Formula	Case	Method	Remark	Isotropic component of the tin-119 hyperfine tensor [MHz]	A_dip(¹¹⁹Sn) (A∥ = A_iso + 2A_dip) [MHz]
rutile SnO₂	pair made of a substitutional N impurity at the O site and H at an interstitial site (N_O–Hᵢ), charge +1, spin 1/2, about Cs symmetry, nucleus: Sn with 5 O at 2.03 to 2.07 Å and 1 N at 2.13 Å, 2.13 Å from the atom with the most spin	r²SCAN on HSE06 geometries	a lower, rearranged state exists; the isotropic part lacks core polarization	277	9.49